{"formula": "MnSb2O6", "sg": "P-31m", "case": "Bi substituting for Sb, 25% Bi", "xc": "GGA-PBEsol", "remark": "doubtful: the moment doesn't fit the electron count, so bands are partly filled on this k-mesh", "net spin moment of the cell [μB]": 9.892, "largest spin moment on one atom [μB]": 4.188}